Calculated properties

Within DFT-r2SCAN, Ba$_2$TiIrO$_6$(1 1 0) [Fm$\bar{3}$m] (half a layer of O termination above Ba$_2$TiIrO$_2$) is found to have an average surface stress (f$_{xx}$ + f$_{yy}$)/2 (positive in tension) of 0.3 N/m. CuSbF$_6$(1 1 0) [Fm$\bar{3}$m] (2 F termination above CuSbF$_2$) was studied in DFT-r2SCAN, where its average surface stress (f$_{xx}$ + f$_{yy}$)/2 (positive in tension) equals 0.6 N/m. Within r²SCAN+rVV10, Ba$_3$Zr$_2$Se$_7$(1 0 1) [I4/mmm] (half a layer of Ba termination above Se) is found to have an average surface stress (f$_{xx}$ + f$_{yy}$)/2 (positive in tension) of 0.6 N/m. TlPrTe$_2$(10$\bar{1}$4) [R$\bar{3}$m] (Te termination above TlPr) was studied in r²SCAN+rVV10 (remark: 4f levels left out), where its average surface stress (f$_{xx}$ + f$_{yy}$)/2 (positive in tension) equals 0.2 N/m.